- CC(O)CHC(C)O* dissociation into CHC(C)O* and CCO* on Rh(211): r²SCAN+rVV10//rev-vdW-DF2 (remark: not checked against measurements; the slab's lower magnetic state isn't used) energy change of the surface reaction, each species adsorbed on its own 0.20 eV
- amorphous oxide with a metal composition of In:Ga:Zn = 1:2:1, O atom (bonded to 3 In and 1 Ga; 2.78 Å from the defect) at an O vacancy holding two H (charge +2; as one H on metal and a hydroxyl; the missing O was bonded to 2 In, 1 Ga and 1 Zn; nearest metals Zn at 2.0 Å, Ga at 2.1 Å, In at 2.5 Å, In at 2.9 Å and Ga at 3.2 Å): r²SCAN (remark: not checked against measurements; a learned potential made the glass; without the cell's charged background, about 0.2 eV higher per unit of positive charge; with the core hole its sign may differ) initial-state O 1s binding energy relative to the average for oxygen in the defect-free film 0.43 eV, O 1s binding energy shift without final-state effects, relative to the same atom in the absence of the defect 0.28 eV